First-principles data

Q: What does harmonic transition-state theory on optB88-vdW//rev-vdW-DF2 give for the reaction H2O* + O* → 2 OH* on Mo/Si-terminated tetragonal MoSi2(110) (remark: the same calculation in rev-vdW-DF2 missed its lab check on barriers; a lower minimum lies just before the saddle)?
A: The log10 of the forward rate constant in s⁻¹ at 200 °C, per site at unit coverages is 9.8, the log10 of the forward rate constant in s⁻¹ at 300 °C, per site at unit coverages is 10.1 and the log10 of the forward rate constant in s⁻¹ at 400 °C, per site at unit coverages is 10.3.

Q: What does harmonic transition-state theory on optB88-vdW//rev-vdW-DF2 give for the H-transfer step from adsorbed CH$_{3}$N to the Ru(0001) surface, CH$_{3}$N* → CH$_{2}$N* + H* (remark: the same calculation in rev-vdW-DF2 missed its lab check on barriers)?
A: The log10(k$_{1}$/s⁻¹), forward step, T = 200 °C is 5.6, the log10(k$_{1}$/s⁻¹), forward step, T = 300 °C is 6.8, the log10(k$_{1}$/s⁻¹), forward step, T = 400 °C is 7.7 and the log10 of the reverse rate constant in s⁻¹ at 300 °C, per site at unit coverages is 6.7.

Task: estimate the harmonic transition-state theory on r2SCAN+rVV10//rev-vdW-DF2 result for scission of chemisorbed SiFI₃ into adsorbed SiI₃ and adsorbed F on CsCl-type RuSi(110) with Ru/Si termination (remark: the same calculation in rev-vdW-DF2 missed its lab check on barriers; only an estimate, as no saddle converged; further bonds break past the saddle).
Answer: log10(k$_{1}$/s⁻¹), forward step, T = 200 °C 7.1, log10(k$_{1}$/s⁻¹), forward step, T = 300 °C 8.2, log10(k$_{1}$/s⁻¹), forward step, T = 400 °C 9.0, log10 of the reverse rate constant in s⁻¹ at 300 °C, per site at unit coverages 0.3 and log10 γ at 300 °C, γ = reaction probability per gas-surface collision 0.0

Q: What does harmonic transition-state theory on rev-vdW-DF2 give for the conversion of adsorbed Ni(tmeda)Cl$_{2}$ and adsorbed AlI$_{3}$ to adsorbed Ni(tmeda)Cl and adsorbed AlClI$_{3}$ on the Al/Ni termination of NiAl(110) (tmeda: tetramethylethylenediamine) (remark: this method missed its lab check on barriers; the saddle is mainly another motion than the bond's breaking; further bonds break past the saddle)?
A: The log10 of the forward rate constant in s⁻¹ at 200 °C, per site at unit coverages is 13.0, the log10 of the forward rate constant in s⁻¹ at 300 °C, per site at unit coverages is 12.9 and the log10 of the forward rate constant in s⁻¹ at 400 °C, per site at unit coverages is 12.9.